Computed values

W2MoS4Se2 (#8), two-dimensional structure, 2-layer stack by HSE06@PBE (remark: doubtful) -> electron affinity 3.49 eV
ordered ZnS0.5Se0.5 (11-20) surface (#160), 7.8 Å thick film by HSEsol -> electron affinity 3.31 eV
low cristobalite (silicon(IV) oxide), (001) surface, 5.3 Å thick film by DFT-PBE -> electron affinity 3.80 eV; vs experiment: SiO2 (amorphous): electron affinity 0.9 eV (298 K)
Na2HCl (11-20) surface (#166), 3.7 Å thick film by DFT-PBEsol -> electron affinity 1.33 eV
beta-trigermanium tetranitride (0001) surface, 6.2 Å thick film by DFT-HSE06 -> electron affinity 4.85 eV
Bi2OS2 (P4/nmm), sheet, 2 layers by rev-vdW-DF2 -> electron affinity 4.58 eV
corundum-type diindium trioxide (0001) surface (#167), 9.8 Å thick film by DFT-PBE -> electron affinity 5.02 eV; vs experiment: In2O3 (Ia-3): electron affinity 4.5 eV
scandium orthoaluminate (11-20) surface (#148), 5.1 Å thick film by DFT-PBE -> electron affinity 3.04 eV
GeSb2Se2Te2 (#160), two-dimensional structure, 1L nanosheet by DFT (LDA) (remark: doubtful) -> electron affinity 5.49 eV
zincblende cadmium(II) selenide (110) surface (#216), 8.8 Å thick film by LAK -> electron affinity 4.21 eV; vs experiment: CdSe (P63mc): electron affinity 4.95 eV (approximate value)
alpha-germanium(II) telluride (11-20) surface, 16.9 Å thick film by HSE06@PBE -> electron affinity 3.96 eV; vs experiment: GeTe (R3m): electron affinity 4.2 eV (2e+20 carriers per cm³, from Al-Al2O3-GeTe junction, tunnelling)
3R-moly disulfide (#160), two-dimensional structure, 3-layer stack by HSE06@PBE (remark: doubtful) -> electron affinity 3.99 eV; vs experiment: MoS2 (P63/mmc): electron affinity 4 eV
LiBiCl2Br2 (#65), two-dimensional structure, 1L nanosheet by r2SCAN+rVV10 -> electron affinity 3.50 eV
ordered Ga0.8Al0.2P, (100)-cut slab, thickness ≈ 9 Å, indexed as {310} in the underlying cubic cell, B substituted for the outermost Ga by DFT-PBE -> electron affinity 4.60 eV
MoSeTe, sheet by DFT-PBEsol (remark: doubtful) -> electron affinity 4.14 eV
CdZnSeTe (11-20) surface (#160), 8.6 Å thick film by DFT-HSE06 -> electron affinity 3.56 eV
Cd3S2Se (11-20) surface (#156), 8.5 Å thick film by DFT-PBEsol -> electron affinity 4.44 eV
Sn3Se2S4 (P-1), sheet, 1 layer by PBEsol+D3 -> electron affinity 5.22 eV
Si4C3Ge (Cm), (010) surface, 8.1 Å film by DFT-r2SCAN -> electron affinity 4.24 eV
2H-stannic sulfide (#164), two-dimensional structure, 2-layer stack by r2SCAN+D3(BJ) -> electron affinity 5.19 eV; vs experiment: SnS2 (P-3m1): electron affinity 4.16 eV (single crystal, 300 K, slight surface contamination, possible band bending, XPS and IPES)
CdBrI (#156), two-dimensional structure, 1L nanosheet by HSE06@PBE (remark: doubtful) -> electron affinity 3.60 eV
InGaSe2 (R3m), sheet, 4 layers by HSE03 (remark: doubtful) -> electron affinity 4.71 eV
In2AlSb2As (Imm2), (010) surface, 19.9 Å film by DFT-r2SCAN -> electron affinity 4.04 eV
3R-MoSe2 (R3m), sheet, 4 layers by rVV10 (remark: doubtful) -> electron affinity 4.33 eV
ordered Ga0.5Al0.5As (11-20) surface (#156), 4.0 Å thick film by DFT-PBEsol -> electron affinity 3.80 eV
calcium dichloride (111) surface (#225), 15.3 Å thick film by HSE06@PBE -> electron affinity 1.82 eV
ordered MgS0.25Se0.75 (11-20) surface (#187), 11.1 Å thick film by HSE06@PBE -> electron affinity 2.85 eV
ordered InSe0.5S0.5 (#160), two-dimensional structure, 4-layer stack by PBE+D3(BJ) (remark: doubtful) -> electron affinity 5.15 eV
CoZnOS (P3m1), (11-20) surface, 3.4 Å film by DFT-PBEsol -> electron affinity 4.87 eV
ordered InSe0.75S0.25, two-dimensional structure by PBEsol+D3(BJ) (remark: doubtful) -> electron affinity 4.30 eV
ordered Ba0.5Ca0.5F2 (11-20) surface (#166), 6.2 Å thick film by DFT-PBEsol -> electron affinity 0.88 eV
alpha-zinc diphosphide (001) surface (#96), 18.4 Å thick film by DFT-PBE -> electron affinity 3.52 eV